Simulation summary

AlO6Sr2W (space group I4/mmm) / r2SCAN+U / Sr c-axis RMS displacement at 298 K 0.080 Å / rms displacement of Sr perpendicular to c at 298 K 0.076 Å / Al c-axis RMS displacement at 298 K 0.057 Å / rms displacement of Al perpendicular to c at 298 K 0.059 Å / W c-axis RMS displacement at 298 K 0.049 Å / rms displacement of W perpendicular to c at 298 K 0.049 Å
O8PdTc2Tl (space group P-1) / r²SCAN / average electron effective mass 1.70 m_0